r2SCAN+rVV10 shifted to the HSE06 gap run on BaPrAgSe2S [Cmcm] finished: na(589 nm) = 2.80, n (E ∥ b, λ = 589 nm) = 2.72, refractive index nc at 589 nm = 2.72
r²SCAN run on LaPdZn2Al [Imm2] finished: bare plasma frequency ωpl = 5.11 eV, root-mean-square Fermi velocity = 5.38 ×10⁵ m/s, product of electrical resistivity ρ and carrier mean free path λ = 10.8 ×10⁻¹⁶ Ω m², min. plasma freq. = 4.15 eV, plasma frequency along the direction where it is highest = 5.97 eV, figure of merit ρλ along the optimal transport axis = 8.08 ×10⁻¹⁶ Ω m²
r2SCAN+rVV10 run on CsLuMgSe3 [Cmcm] finished: effective mass of holes in the a direction = 0.43 m0, hole mass parallel to the c-axis = 1.8 m0, mh* along b = 4.2 m0
r²SCAN run on Hf2Pt2GaBi [I-42d] finished: in-plane electron effective mass m*ab = 0.63 m0, electron mass parallel to the c-axis = 1.2 m0